First-principles data

According to r2SCAN on HSE06 geometries, a nearest-neighbor C_O–Si_Hf pair in ferroelectric orthorhombic HfO₂ (charge -1, spin 1/2, on the O site with 4 Hf at a mean 2.18 Å, about C1 symmetry, nucleus: Hf with 6 O at 2.04 to 2.25 Å and 1 C at 2.32 Å, 2.32 Å from the atom with the most spin) (remark: this charge is never the stable one; the electron may be partly the host's own; the isotropic part lacks core polarization) has an isotropic ¹⁷⁷Hf hyperfine coupling a of 34.5 MHz and an axial ¹⁷⁷Hf hyperfine coupling b (A∥ = a + 2b) of 5.50 MHz.